DFT results

Crystal; System; Method; Remark; log10 of the uptake rate on oxidised Cu over that on SiO₂ at 150 °C
model Cu native oxide (Cu₂O(100), [μ-OH] = 5.6 nm⁻²) vs. a-SiO₂ ([OH] = 4.1 nm⁻²); "initial uptake of tricarbonyl(trimethylenemethane)ruthenium after the inhibitor aniline (100 Pa; a layer with a one-molecule gap in each cell wherever it stays), precursor at 10 Pa"; transition-state theory on optB88-vdW//r2SCAN+rVV10 (no better than guessing on published processes); "r2SCAN+rVV10 missed its lab check on sticking probabilities; first steps on ideal surfaces, not a film's selectivity; one patch of a glass that a learned potential made; the reference surface relaxed to a lower form; the slab has a lower form; this approach missed its lab check on selectivity; uptake on oxidised Cu is rough"; -14.6